First-principles data

| formula | system | functional | remark | binding energy of occupied level 49 counted down from the HOMO, degenerate levels counted once [eV] | binding energy of occupied level 50 counted down from the HOMO, degenerate levels counted once [eV] | binding energy of occupied level 51 counted down from the HOMO, degenerate levels counted once [eV] |
|---|---|---|---|---|---|---|
| gaseous Cu(hfac)2 | name: bis(hexafluoroacetylacetonato)copper | G0W0@ωB97X-D3(BJ)//ωB97X-D3(BJ) | not checked against measurements | 26.0 | 33.2 | 38.6 |